Q: What does r²SCAN+rVV10 give for CeCl₂Cs₂S₂ (I4/mmm)?
A: The electron effective mass mn* (density of states) is 45 m_e, the effective density of states for electrons at T = 300 K is 7.6e+21 cm⁻³, the spacing of the two lowest CBs is 0.03 eV, the effective mass of a hole (m*h) is 0.71 m_e, the hole DOS mass mdh is 1.7 m_e and the VB effective density of states at 300 K is 5.6e+19 cm⁻³.

Q: What does r2SCAN meta-GGA give for the sodium mercury gallium fluoride Na₂HgGaF₈ (Cmmm)?
A: The electron effective mass mn* (density of states) is 19 m_e, the effective density of states for electrons at T = 300 K is 2.1e+21 cm⁻³, the splitting between the lowest CB and the next like-spin CB is 3.91 eV, the effective mass of a hole (m*h) is 14 m_e, the hole DOS mass mdh is 22 m_e and the VB effective density of states at 300 K is 2.6e+21 cm⁻³.

Task: estimate the r2SCAN meta-GGA result for the calcium ruthenium hydride Ca₂RuH₆ (Fm3̄m).
Answer: electron effective mass mn* (density of states) 1.5 m_e, effective density of states for electrons at T = 300 K 4.4e+19 cm⁻³, spacing of the two lowest CBs 1.28 eV, effective mass of a hole (m*h) 12 m_e, hole DOS mass mdh 37 m_e and VB effective density of states at 300 K 5.6e+21 cm⁻³

Q: What does r2SCAN meta-GGA give for the strontium iron nitride Sr₃Fe₃N₅ (P1̄)?
A: The electron effective mass mn* (density of states) is 7.3 m_e, the effective density of states for electrons at T = 300 K is 4.9e+20 cm⁻³, the splitting between the lowest CB and the next like-spin CB is 0.05 eV, the effective mass of a hole (m*h) is 2.6 m_e, the hole DOS mass mdh is 2.7 m_e and the VB effective density of states at 300 K is 1.1e+20 cm⁻³.

Task: estimate the r²SCAN+rVV10 result for C₁₈H₂₄CuN₂O₁₆S₂ (P1̄).
Answer: electron effective mass mn* (density of states) 6.8 m_e, effective density of states for electrons at T = 300 K 4.5e+20 cm⁻³, splitting between the lowest CB and the next like-spin CB 0.64 eV, energy of the opposite-spin conduction band minimum above the CBM 0.64 eV, effective mass of a hole (m*h) 29 m_e and hole DOS mass mdh 6.1 m_e

Task: estimate the r²SCAN+rVV10 result for the rubidium praseodymium samarium selenide Rb₃PrSm₂Se₆ (C2/m).
Answer: electron effective mass mn* (density of states) 1.3 m_e, effective density of states for electrons at T = 300 K 3.8e+19 cm⁻³, spacing of the two lowest CBs 0.33 eV, effective mass of a hole (m*h) 0.77 m_e, hole DOS mass mdh 1.4 m_e and VB effective density of states at 300 K 4.4e+19 cm⁻³

Task: estimate the r2SCAN meta-GGA result for RaRu2O6 (P-31m).
Answer: electron effective mass mn* (density of states) 7.5 m_e, effective density of states for electrons at T = 300 K 5.1e+20 cm⁻³, splitting between the lowest CB and the next like-spin CB 0.21 eV, effective mass of a hole (m*h) 1.2 m_e, hole DOS mass mdh 2.1 m_e and VB effective density of states at 300 K 7.4e+19 cm⁻³

Task: estimate the r2SCAN meta-GGA result for the bismuth copper oxide BiCu₇O₁₂ (Im3̄).
Answer: electron effective mass mn* (density of states) 8.9 m_e, effective density of states for electrons at T = 300 K 6.6e+20 cm⁻³, splitting between the lowest CB and the next like-spin CB 0.00 eV, effective mass of a hole (m*h) 1.2 m_e, hole DOS mass mdh 2.9 m_e and VB effective density of states at 300 K 1.2e+20 cm⁻³

Q: What does r²SCAN+rVV10 give for formic acid (CH2O2) (Pna21)?
A: The electron effective mass mn* (density of states) is 3.0 m_e, the effective density of states for electrons at T = 300 K is 1.3e+20 cm⁻³, the spacing of the two lowest CBs is 0.00 eV, the effective mass of a hole (m*h) is 6.8 m_e, the hole DOS mass mdh is 13 m_e and the VB effective density of states at 300 K is 1.1e+21 cm⁻³.

Q: What does r²SCAN+rVV10 give for C₆H₈Cl₂N₄S₂ (P2₁/c)?
A: The electron effective mass mn* (density of states) is 12 m_e, the effective density of states for electrons at T = 300 K is 1e+21 cm⁻³, the spacing of the two lowest CBs is 0.00 eV, the effective mass of a hole (m*h) is 1.7 m_e, the hole DOS mass mdh is 1.7 m_e and the VB effective density of states at 300 K is 5.5e+19 cm⁻³.

Q: What does r²SCAN+rVV10 give for CuPt-ordered In2AsP (R3m)?
A: The electron effective mass mn* (density of states) is 0.044 m_e, the effective density of states for electrons at T = 300 K is 2.3e+17 cm⁻³, the spacing of the two lowest CBs is 0.88 eV, the effective mass of a hole (m*h) is 0.41 m_e, the hole DOS mass mdh is 0.99 m_e and the VB effective density of states at 300 K is 2.5e+19 cm⁻³.

Task: estimate the r²SCAN+rVV10 result for C₃₆H₁₆F₁₀O₂ (P1̄).
Answer: electron effective mass mn* (density of states) 3.2 m_e, effective density of states for electrons at T = 300 K 1.5e+20 cm⁻³, spacing of the two lowest CBs 0.17 eV, effective mass of a hole (m*h) 15 m_e, hole DOS mass mdh 11 m_e and VB effective density of states at 300 K 9.6e+20 cm⁻³

Q: What does r2SCAN meta-GGA give for the strontium cerium zinc nitride SrCe₂ZnN₄ (Cmcm)?
A: The electron effective mass mn* (density of states) is 12 m_e, the effective density of states for electrons at T = 300 K is 1.1e+21 cm⁻³, the spacing of the two lowest CBs is 0.00 eV, the effective mass of a hole (m*h) is 1.6 m_e, the hole DOS mass mdh is 4.4 m_e and the VB effective density of states at 300 K is 2.3e+20 cm⁻³.

Q: What does r²SCAN+U+rVV10 give for the nickel iron chloride NiFeCl₅ (C2/c)?
A: The electron effective mass mn* (density of states) is 2.2 m_e, the effective density of states for electrons at T = 300 K is 8e+19 cm⁻³, the splitting between the lowest CB and the next like-spin CB is 0.08 eV, the energy of the opposite-spin conduction band minimum above the CBM is 1.07 eV, the effective mass of a hole (m*h) is 2.1 m_e and the hole DOS mass mdh is 3.1 m_e.

Q: What does r2SCAN meta-GGA give for GeO₆PaSc (P3̄1c)?
A: The electron effective mass mn* (density of states) is 29 m_e, the effective density of states for electrons at T = 300 K is 4e+21 cm⁻³, the spacing of the two lowest CBs is 0.00 eV, the effective mass of a hole (m*h) is 2.9 m_e, the hole DOS mass mdh is 8.8 m_e and the VB effective density of states at 300 K is 6.6e+20 cm⁻³.

Q: What does r²SCAN+rVV10 give for the cesium iron vanadium sulfide Cs₂FeVS₄ (Fddd)?
A: The electron effective mass mn* (density of states) is 6.3 m_e, the effective density of states for electrons at T = 300 K is 3.9e+20 cm⁻³, the splitting between the lowest CB and the next like-spin CB is 0.00 eV, the effective mass of a hole (m*h) is 25 m_e, the hole DOS mass mdh is 19 m_e and the VB effective density of states at 300 K is 2e+21 cm⁻³.